Calculated properties

Task: estimate the r2SCAN+rVV10 result for the reaction Si-C + CH3OH → Si-OCH3 + H-C of one molecule with one Si-C bond in amorphous SiOCN network in which 11% of the atoms are hydrogen (simulation cell Si₄₀O₄₀N₁₈C₁₀H₁₄) (at one 1.86 Å bond picked as typical, with the attacked Si bonded to 2 O, 1 N and 1 C, and the leaving C to 2 H and 2 Si at angles of 109°, 110° and 112° to the bond, with the molecule beside it, before it reacts) (remark: the glass is a bond-switching model).
Answer: distance between the attacked Si and the leaving C 1.86 Å, distance between the attacked Si and the O of the molecule 4.07 Å, interatomic distance between the reacting molecule's O and the migrating H 0.97 Å and r(leaving C···transferred H) 5.93 Å

Q: What does r2SCAN+rVV10 give for the reaction Si-C + HBr → Si-Br + H-C of one molecule with one Si-C bond in hydrogenated amorphous silicon carbide (SiC:H) with 42% H (modelled as Si40C44H60) (at one 1.9 Å bond picked for a low transition state, with the attacked Si bonded to 4 C, and the leaving C to 4 Si at angles of 84°, 104° and 136° to the bond, at the transition state) (remark: the glass is a bond-switching model; the highest of 2 saddles)?
A: The distance between the attacked Si and the leaving C is 2.76 Å, the distance between the attacked Si and the Br of the molecule is 2.98 Å, the interatomic distance between the reacting molecule's Br and the migrating H is 2.33 Å and the r(leaving C···transferred H) is 1.11 Å.

Q: What does r2SCAN+rVV10 give for the reaction Si-C + H2S → Si-SH + H-C of one molecule with one Si-C bond in amorphous SiOC (9 at.% C, no H, modeled as Si₄₂C₁₀O₆₄) (at one 1.89 Å bond picked as typical, with the attacked Si bonded to 2 O and 2 C, and the leaving C to 4 Si at angles of 82°, 112° and 120° to the bond, in the product) (remark: the glass is a bond-switching model)?
A: The distance between the attacked Si and the leaving C is 2.97 Å, the distance between the attacked Si and the S of the molecule is 2.16 Å, the interatomic distance between the reacting molecule's S and the migrating H is 2.72 Å and the r(leaving C···transferred H) is 1.10 Å.

Task: estimate the r2SCAN+rVV10 result for the reaction Si-C + CH3OH → Si-OCH3 + H-C of one molecule with one Si-C bond in hybrid organosilica glass (SiCOH) with CH₂ substituted for one in four bridging oxygens (simulation cell Si₃₂C₁₆O₄₈H₃₂) (at one 1.86 Å bond picked for a low transition state, with the attacked Si bonded to 3 O and 1 C, and the leaving C to 2 H and 2 Si at angles of 108°, 111° and 114° to the bond, with the molecule beside it, before it reacts) (remark: the glass is a bond-switching model).
Answer: distance between the attacked Si and the leaving C 1.85 Å, distance between the attacked Si and the O of the molecule 3.52 Å, interatomic distance between the reacting molecule's O and the migrating H 0.97 Å and r(leaving C···transferred H) 3.91 Å